DFT results

## zinc blende SiGe, vacancy–B defect pair (VSi–BSi), an ordered alloy, net spin 1 μB at charge 0 and 2 μB at charge -1
HSE results
remark: the spin is unsure; such values missed their lab check
luminescence band width at 0 K for capture of an electron by the defect with charge 0: 0.10 eV
PL FWHM (0 K, hole capture, initial charge -1): 0.06 eV

## reaction Ni(CH2CHCH2)(Cp)* → Ni(CH2CHCH)(Cp)* + H* on Ni-terminated δ-Ni2Si(100) (axes b < a < c) precovered with 2.9 N(CH3)2 per nm², 1.05 nm² cell
harmonic transition-state theory on rev-vdW-DF2 results
remark: this method missed its lab check on clean surfaces' barriers; the layer rearranges into a higher form than its reference, and a lower one may exist; an adsorbate's ring lies on the surface, and has nearly left its metal; the surface itself rearranges; may be too fast, as any rise to the separated fragments isn't counted
log10 of the forward rate constant in s⁻¹ at 200 °C: 6.8
log10 of the forward rate constant in s⁻¹ at 300 °C: 7.9
log10 of the forward rate constant in s⁻¹ at 400 °C: 8.7